Calculated properties

Within HSE06 (partly with r2SCAN force constants) + T-matrix and Boltzmann transport, an Ag-on-Si substitution (Ag_Si) in 3C-silicon carbide (F4̄3m) (neutral, 3 unpaired electrons, 1e20 defects/cm³) (remark: the same calculation in r2SCAN missed its lab check; leaves out scattering by the defect's spin or reorientation; from a small supercell, whose images affect the defect strongly) is found to have a mean phonon-defect scattering rate (2 THz) of 1.3 ns⁻¹, a mean phonon-defect scattering rate (3 THz) of 29 ns⁻¹, a mean phonon-defect scattering rate (4 THz) of 640 ns⁻¹, a mean phonon-defect scattering rate (6 THz) of 49 ns⁻¹, a mean phonon-defect scattering rate (8 THz) of 71 ns⁻¹ and a mean phonon-defect scattering rate (12 THz) of 100 ns⁻¹.
Co on Al's site in wurtzite AlN (P63mc) (charge -1, 3 unpaired electrons, no free-carrier scattering, 1e20 defects/cm³) was studied in PBEsol (partly with r2SCAN force constants) + T-matrix and Boltzmann transport (remark: the same calculation in r2SCAN missed its lab check on dopants that give free carriers; the defect's scattering is probably a little low; leaves out scattering by the defect's spin or reorientation), where its mean phonon-defect scattering rate (2 THz) equals 0.54 ns⁻¹, its mean phonon-defect scattering rate (3 THz) equals 5.3 ns⁻¹, its mean phonon-defect scattering rate (4 THz) equals 87 ns⁻¹, its mean phonon-defect scattering rate (6 THz) equals 93 ns⁻¹, its mean phonon-defect scattering rate (8 THz) equals 91 ns⁻¹ and its mean phonon-defect scattering rate (12 THz) equals 92 ns⁻¹.